Calculated properties

[r2SCAN+U] Ni(VO)2(PO4)2·4H2O (space group I4/m), neutral H vacancy, H-rich: formation energy = 3.02 eV